Computed values

| Crystal | Space group | Functional | Volume [Å³ per atom] |
|---|---|---|---|
| Ge2 La3 Ni2 | Immm, no. 71 | r2SCAN+rVV10 | 23.4 |